Calculated properties

According to PBEsol, YTiCu2 (space group P4/mmm, no. 123) has a magnetization M of 0.2 μB per atom.
At the HSE06 level, LiSmS2 (space group R-3m, no. 166) (shear strain of +3.38% between the [0001] and [11-20] directions) shows a magnetization M of 1.2 μB per atom.
At the HSE06 level, Co5Ni (space group P4/mmm, no. 123) shows a magnetization M of 1.7 μB per atom.
At the PBEsol level, LaFe2 (space group Fd-3m, no. 227) shows a magnetization M of 1.1 μB per atom.
According to WC, MgVO2 (space group C2/m) (+1% uniaxial strain along [100]) has a magnetization M of 0.0 μB per atom.
According to HSE06, Fe3Ga (space group Immm, no. 71) (+2% axial strain along [010] at fixed cross-section) has a magnetization M of 2.2 μB per atom.
According to r2SCAN, FeCo2Pb (space group Fm-3m, no. 225) (fixed FeCo2Ge cell) has a magnetization M of 1.5 μB per atom.
According to AM05, hexagonal Mn3Ge (space group P63/mmc) has a magnetization M of 2.2 μB per atom. As measured, Mn3Ge (D0_22, I4/mmm) has a saturation moment per atom of 0.23 μB (298 K, composition Mn3.4Ge).
At the r2SCAN level, ScTiFe2Re2 (space group Imm2, no. 44) (remark: doubtful) shows a magnetization M of 0.7 μB per atom.
At the PBEsol level, Pt2NiGa (space group P4/mmm, no. 123) (shear strain of +6.75% between the [001] and [100] directions) shows a magnetization M of 0.0 μB per atom.
According to LDA, Ti3InO (space group Pm-3m, no. 221) has a magnetization M of 0.0 μB per atom.
At the r2SCAN level, FePdPt2 (space group P4/mmm, no. 123) ([110] axis strained uniaxially by +0.75%) shows a magnetization M of 1.2 μB per atom.
At the r2SCAN level, WCo5 (space group P-62m, no. 189) (fixed CuCo5 cell) shows a magnetization M of 1.0 μB per atom.
According to HSE06, MnCo3Ga4 (space group P4/mmm, no. 123) ([001] axis strained uniaxially by +3%) has a magnetization M of 0.9 μB per atom.
According to LDA, TiP (space group P-6m2, no. 187) has a magnetization M of 0.2 μB per atom.
According to PBEsol, ScMnAsO (space group P4/nmm, no. 129) (+0.5% (001) biaxial strain) has a magnetization M of 0.4 μB per atom.
According to PBEsol+SOC, SrPdNi4 (space group P-6m2, no. 187) has a magnetization M of 0.4 μB per atom.
At the HSE06 level, MnFeZn4 (space group P4/mmm, no. 123) shows a magnetization M of 1.2 μB per atom.
According to SOGGA11, MnNi3 (space group R-3m) has a magnetization M of 1.2 μB per atom. When MnNi3 (Cu3Au(L1_2) type, ordered, Pm-3m) is measured, the saturation moment per atom is 1.1 μB (extrapolated to 0 K, highest reported value).
According to HSE06, Ag2MnZrSe4 (space group Fmm2, no. 42) has a magnetization M of 0.0 μB per atom.
According to MS0, MnIrPtAl (space group F-43m, no. 216) has a magnetization M of 1.1 μB per atom.
According to PBEsol+SOC, CsErS2 (space group R-3m, no. 166) (+1.2% (0001) biaxial strain) has a magnetization M of 0.7 μB per atom.
According to rVV10, HfMnFe6Al4 (space group C2/m, no. 12) has a magnetization M of 0.3 μB per atom.
At the vdW-DF2 level, HfVSe4 (space group P2/m, no. 10) shows a magnetization M of 0.2 μB per atom.